Calculated properties

Compound  Symmetry  Case  Theory  Remark  Result
bilayer of a-Al2O3 on top of a-InGaZnO4  -  added N atom (bonded to 1 H at 1.01 Å, 1 Al at 1.82 Å, 1 Ga at 1.98 Å and 1 In at 2.21 Å; 0.7 Å into the amorphous InGaZnO4 from the interface) at an O vacancy with added NH (charge 0; 1.2 Å into the amorphous InGaZnO4 from the interface) in a stack  HSE06 ΔSCF  atoms' shifts narrowly missed their lab check; one small model of the interface  core-level N 1s binding energy (from the valence band maximum of amorphous InGaZnO4, calibrated to one measured line) 394.58 eV
decomposition of adsorbed Mo(C6H6)2 to adsorbed Mo(C6H6) and adsorbed C6H6 on Mo(110) with 11.4 preadsorbed H atoms per nm²  -  cell cross-section 1.75 nm^2  RPBE//rev-vdW-DF2  the clean surface's value is doubtful; DFT didn't follow the whole path; it binds differently on the clean surface  energy of the transition state less that on the clean surface, both relative to the gas 1.62 eV
Al  Fm-3m, #225  under uniaxial strain perpendicular to (100), in-plane lattice parameters fixed  DFT-PBEsol  -  true tensile stress (at 18% tensile strain) 11.3 GPa; true tensile stress (at 21% tensile strain) 11.9 GPa
amorphous InGaZnO4 cooled from the melt at 270 K/ps  -  In atom (bonded to 5 O and 1 H; to 6 O without the defect; 2.35 Å from the defect) at an O vacancy holding two H (charge +2; as one H on metal and a hydroxyl; the missing O was bonded to 2 In and 1 Ga; nearest metals Ga at 1.8 Å, In at 2.4 Å, Zn at 2.9 Å, In at 3.0 Å and In at 3.7 Å)  HSE06 on r2SCAN geometries  such values missed their lab check, which had only other elements; a learned potential made the glass  quadrupole coupling C_Q of ¹¹⁵In -340 MHz
wurtzite-structure GaN containing 8.33 at.% zinc and 4.17 at.% tantalum relative to total cations  -  fully relaxed, single Ga42Zn4Ta2N48 SQS  DFT (r2SCAN)  the same calculation in r2SCAN+rVV10 missed its lab check  optical permittivity perpendicular to c 5.58; optical permittivity along c 5.76
the aqueous half-reaction [MnCl(H2O)5]²⁺ + e⁻ ⇌ [MnCl(H2O)5]⁺  -  -  ωB97M-V/SMD//B3LYP-D4 with no outer waters and a literature proton hydration energy  this method missed its lab check; the method's mean absolute error on like measurements is 0.49 V  standard reduction potential vs SHE 2.16 V
gas-phase reaction GeMe3(SiMe3) → GeMe3 + SiMe3  -  -  a collision-limit estimate on ωB97M-V//PBE0-D3(BJ)  not checked against measurements  log10 of an upper bound on the high-pressure rate constant in s⁻¹ (200 °C) -15.5; log10 of an upper bound on the high-pressure rate constant in s⁻¹ (300 °C) -9.4; log10 of an upper bound on the high-pressure rate constant in s⁻¹ (400 °C) -5.1
a-Al2O3 with an OH site density of 7.2 sites/nm²  -  reaction OH* + pyrrole → NC4H4* + H2O, 10 Pa gas pressure, 1.11 nm² cell  transition-state theory on optB88-vdW//r2SCAN+rVV10  not checked against measurements; one patch of a glass that a learned potential made; other bonds change too; the slab has a lower form  Arrhenius activation energy of desorption of the gaseous product (250 °C) 0.89 eV; log10 of the rate constant of desorption of the gaseous product in s⁻¹ (250 °C) 7.9
Ti2AlC  P63/mmc, #194  Cu-for-Ti substitution (Cu_Ti)  optB86b-vdW on r2SCAN geometries  not checked against measurements  solution energy (against bulk Cu and bulk Ti) 3.23 eV
Chevrel-phase TlMo6S8  -  DFT-r2SCAN optimised crystal structure  LAK  -  ballistic conductance per area (across the (0001) plane) 0.187 ×10¹⁵ S/m²; ballistic conductance per area (across the (10-10) plane) 0.189 ×10¹⁵ S/m²; ballistic conductance per area (across the (11-20) plane) 0.188 ×10¹⁵ S/m²; ballistic conductance per area (across the (10-11) plane) 0.190 ×10¹⁵ S/m²
Cu2O(100) with 5.6 bridging OH/nm² (model of native copper oxide)  -  MoCl5 adsorbed, simulation cell cross-section 1.43 nm²  rev-vdW-DF2//r2SCAN+rVV10  not checked against measurements; an electron probably moves on adsorption; includes a rearrangement of the surface  molecular adsorption energy (negative if bound) -1.85 eV
gas-phase ligand-exchange reaction ScBr3 + Si2H6 → ScHBr2 + SiH3SiH2Br  -  -  ωB97M-V//ωB97X-D3(BJ)  not checked against measurements  reaction enthalpy at 298 K 129.7 kJ/mol; Gibbs energy of reaction at 100 °C and 1 bar 118.2 kJ/mol; Gibbs energy of reaction at 200 °C and 1 bar 114.6 kJ/mol; Gibbs energy of reaction at 300 °C and 1 bar 110.8 kJ/mol; Gibbs energy of reaction at 400 °C and 1 bar 106.9 kJ/mol
gaseous GaH(NH3)⁻  -  doublet, in loosely held pieces, anion of: amminehydridogallium  ωB97X-D3(BJ)  the ion is at best metastable  shortest Ga-H distance 1.719 Å; Ga-N distance 3.194 Å
amorphous InGaZnO_x (In/Ga/Zn molar ratio 10/1/1)  -  In atom (bonded to 5 O; 3.47 Å from the defect) (the higher in coupling of 2 such) at interstitial H (charge -1; as a hydroxyl; nearest metals Zn at 2.5 Å, In at 2.6 Å, In at 2.6 Å, In at 3.0 Å and In at 3.3 Å)  HSE06 on r2SCAN geometries  such values missed their lab check, which had only other elements; a learned potential made the glass; it may ionize in a larger cell; metals trap two of the electrons, and in HSE06 such forms are almost never as stable as charge +1  quadrupole coupling C_Q of ¹¹⁵In 198 MHz
Ti–Ge pair (neutral atoms, isolated)  -  lowest state identified, spin-unrestricted SCF  scalar-relativistic r2SCAN  -  net number of unpaired spins (0.7 Å apart) 2; net number of unpaired spins (0.8 Å apart) 2; net number of unpaired spins (0.9 Å apart) 2; net number of unpaired spins (1 Å apart) 2; net number of unpaired spins (1.1 Å apart) 2; net number of unpaired spins (1.2 Å apart) 2
fluorinated monoclinic HfO2(001), with 7.6 bridging F per nm²  -  etch step *HfF2 + *O + HF(g) + H2O(g) → *HfF2-F + *O-H + H2O(g) (HF splitting its H-F bond over HfF2 and O, with H2O as the proton's relay), 1.06 nm^2 surface supercell  RPBE//r2SCAN+rVV10  not checked against measurements; the surface is metastable, as it has a lower form  co-adsorption energy of both molecules before reaction (negative if bound) -1.08 eV; reaction energy (from the separated reactants to the separated products) -0.99 eV; reaction energy (from the separated reactants to the adsorbed products, before desorption) -1.34 eV; desorption energy of the gaseous product 0.35 eV
O⁺ fragment ion production via e⁻ + IrO2Cl → IrOCl + O⁺ + 2e⁻ in the gas phase  -  -  PBE0-D3(BJ)//ωB97X-D3(BJ)  not checked against measurements  thermochemical threshold energy at 0 K 18.60 eV
a-As2Se3  -  reaction As-Se + H2O → As-OH + H-Se of one molecule with one As-Se bond, at one As–Se–As bridge of 86° chosen for a low-energy transition state and product, scissile bond 2.4 Å, 3 Se around the attacked As, 2 As around the leaving Se  rev-vdW-DF2 on r2SCAN+rVV10 geometries  the same calculation in r2SCAN+rVV10 missed its lab check on reaction energies; a learned potential made the glass; the molecule falls apart with next to no barrier  reaction energy (from the free gas and the empty glass, negative if favourable) 0.49 eV
RuCl4 + B → RuCl3 + BCl reaction with all species adsorbed on Ru(0001)  -  -  harmonic transition-state theory on optB88-vdW//rev-vdW-DF2  the same calculation in rev-vdW-DF2 missed its lab check on barriers; the saddle is only one stage's, and another may be higher; DFT didn't follow the whole path  log10 of the forward rate constant in s⁻¹ (200 °C, per site at unit coverages) 6.0; log10 of the forward rate constant in s⁻¹ (300 °C, per site at unit coverages) 7.2; log10 of the forward rate constant in s⁻¹ (400 °C, per site at unit coverages) 8.0; log10 of the backward rate constant in s⁻¹ (300 °C, per site at unit coverages) 7.3
one Br atom on free-standing monolayer h-BN with a divacancy  -  -  HSE06-D3(BJ) on r2SCAN+rVV10 geometries  r2SCAN+rVV10 missed the one such barrier measured; bonds of the sheet break open; partly strain, at r2SCAN+rVV10's lattice constant  energy relative to the free atom (at the transition state for passing through) -2.94 eV; energy relative to ½ Br2 (at the transition state for passing through) -1.79 eV; energy relative to an adatom on the pristine sheet (at the transition state for passing through) -2.52 eV
further O atom added to Rh(111) with an existing O coverage of 5.1 atoms nm⁻²  -  cell cross-section 1.57 nm^2  rev-vdW-DF2  -  net Bader charge on the adsorbate -0.70 e; work function change on adsorption 0.07 eV; highest harmonic wavenumber of the adsorbate 492 cm-1
Hf0.5Zr0.5O2 in the antipolar Pbca structure with a cation-site Ti doping level of 6.25%  -  film constrained in plane to the (001) net of the polar phase, biaxially strained by +3%, own lowest-energy orientation, alloy modeled by one Hf15Zr15Ti2O64 SQS  DFT (LDA)  not checked against measurements  energy relative to the polar Pca21 film -21.6 meV per formula unit
Si-I  -  divacancy (V_Si–V_Si), N↑ − N↓ equivalent to 0 μB at q = 0 and 1 μB at q = -1  hybrid DFT (HSE06)  may be a broken-symmetry spin state; the spin is unsure  transition level above valence band (0/-1) 0.80 eV; transition level below conduction band (0/-1) 0.33 eV
an isolated pair of neutral Mn and Sr atoms  -  lowest electronic state found, relative to the separate atoms  scalar-relativistic PBE0  not checked against measurements  interaction energy (0.25 Å apart) 9799.5 eV; interaction energy (0.3 Å apart) 6497.0 eV; interaction energy (0.35 Å apart) 4345.3 eV; interaction energy (0.4 Å apart) 2986.1 eV; interaction energy (0.45 Å apart) 2136.4 eV; interaction energy (0.5 Å apart) 1571.3 eV
Re(0001) with its terrace covered by 1.0 Cl per nm²  -  etch step *ReCl2 + *Cl → ReCl3(g) (the Re is an adatom, and takes Cl from the terrace), 1.05 nm^2 surface supercell  r2SCAN+rVV10  not checked against measurements; a higher saddle may lie on the way; the open-shell product is less sure  overall barrier (largest rise from any state to a later one, desorption included) 6.54 eV
In dangling bond (backed by two As and one O) with added H near the interface of HfO2 on In-terminated InAs(001)  -  d = 0.2 Å into InAs, measured from interface 1 (HfO2 on the upper, cation-terminated (001) face of InAs)  HISS  one site in one model; a lower structure may be missing; not checked against measurements  passivation reaction energy (negative if exothermic) exchanging atoms with H2 molecules (Fermi level at mid-gap of InAs) 0.48 eV
combined attack of HF(aq) and H3O⁺(aq) that cleaves the Si–N bond in silicon nitride modeled as the cluster Si(OH)3-NHSi(OH)3  -  3 additional explicit water molecules, 1 M preassociated etchant, associative pathway  LC-ωPBE-D3(BJ)/SMD//B3LYP-D4  this method missed its lab check  Gibbs energy of the reactant complex relative to the separated reactants (25 °C) 22.9 kJ/mol; Gibbs energy of the intermediate relative to the separated reactants (adduct, 25 °C) -27.1 kJ/mol; Gibbs energy of the second transition state relative to the separated reactants (Si-N breaks, 25 °C) 4.2 kJ/mol; Gibbs energy of the product complex relative to the separated reactants (25 °C) -67.2 kJ/mol
TiSi  Pnma, #62  free-standing wire, 0.85 nm across and running along [010],, 14 atoms/cell, cell formula Ti7Si7  DFT (r2SCAN)  -  share of the bulk's bonds lost in the ideal cut (bonds of up to 3.08 Å) 29 %; share of undercoordinated atoms in the ideal cut 86 %
gas-phase ion-pair dissociation e⁻ + CH2FO → CH2F⁺ + O⁻ + e⁻  -  parent molecule: fluoromethoxy radical  CCSD(T)//ωB97X-D3(BJ)  not checked against measurements  thermochemical threshold energy at 0 K 11.88 eV
gaseous MnI(CO)3  -  name: tricarbonyliodomanganese  r2SCAN-D4//ωB97X-D3(BJ)  not checked against measurements; a ground state's spin is unsure; probably a little low, as the bonds to iodine come out too short  vertical electron affinity 2.03 eV
clean tungsten (110) surface  -  reaction [O]* + Mo(CO)6 → [O]Mo(CO)5* + CO at a full inhibitor layer of CF3COOH (bound by CF3COOH → C2OF3* + O* + ½ H2; 3.4 per nm²), less one molecule per cell,, 10 Pa gas pressure, 1.48 nm² cell  transition-state theory on optB88-vdW//r2SCAN+rVV10  not checked against measurements; an upper limit; with estimated vibrations  log10 of the net rate per site in s⁻¹, ignoring competing reactions (150 °C) 3.2; log10 of the net rate per site in s⁻¹, ignoring competing reactions (250 °C) 3.1; log10 of the net rate per site in s⁻¹, ignoring competing reactions (350 °C) 3.0
the reaction Al(CH3)2ClF* → Al(CH3)2F* + Cl* on Al/Ir-terminated IrAl(110)  -  -  rev-vdW-DF2  this method puts whole depositions too far uphill  reaction energy (each species adsorbed separately) -0.39 eV